Simulation summary

Q: What does HSE06 on r2SCAN+rVV10 geometries give for a bilayer of H-WSTe (S-W-Te from the bottom) on H-WSTe (Te-W-S from the bottom) in AbA BcB stacking (stacking order: bottom → top, anions: uppercase) (remark: not checked against measurements)?
A: The splitting of the top two valence bands at K is 71 meV and the mean electrostatic potential at the upper layer's atoms minus the lower's is -70.2 mV.